First-principles data

PBEsol+DMFT gives TaCo2Sb2 (space group P-3m1) a maximum long-time d-shell magnetic moment in the paramagnetic phase of 0.139 Bohr magnetons, a largest unscreened (instantaneous) d-shell local moment of 1.417 Bohr magnetons and a QP mass enhancement of 1.181.
SCAN+rVV10 gives Mo3S5Se (space group Cm) (remark: doubtful: it includes the strain energy of another functional's geometry) a ΔEf of -0.73 eV/atom.
MACE-MPA-0 (machine-learned potential) predicts that Be2CdZnO4 (space group P3m1) has a mean atomic volume of 10.5 Å³/atom.
SevenNet-0 (machine-learned potential) predicts that RbKI2O6 (space group Pm) has a mean atomic volume of 19.2 Å³/atom.
HSE06 gives Pb2TiF8 (space group C2/m) a calculated minimum direct band gap of 4.421 eV.
r²SCAN gives Sr2Li2CoO2S2 (space group I4/mmm) (+1.5% [001] uniaxial strain) a density of states within about 0.2 eV of the Fermi energy of 0.225 states/eV per atom, a spin polarization ratio near the Fermi energy of -75.89 %, a maximum site-projected spin moment of 2.200 Bohr magnetons, an E(ε) − E(0) of 0.730 meV atom⁻¹ and a uniaxial tensile stress (negative in compression) of 1.175 GPa.
PET-OMat-S (machine-learned potential) gives Co4Pt2Ni2AlSi3 (space group Fmm2) a K0 of 170 GPa.
MS1 gives MgLa2 (space group Cmcm) (+1% (001) biaxial strain) a density of states within about 0.2 eV of the Fermi energy of 1.116 states/eV per atom.
r²SCAN gives TaMo2N3 (space group Amm2) a mean atomic volume of 10.3 Å³/atom.
HSE06 predicts that Cs2AuBr (space group P4/mmm) has a ΔEf of -1.10 eV/atom.
PBEsol predicts that MgCdSe2 (space group Pmc21) has a mean atomic volume of 27.1 Å³/atom.
r²SCAN predicts that NaScPb2O6 (space group R3) has a static dielectric constant ε0 of 15.2.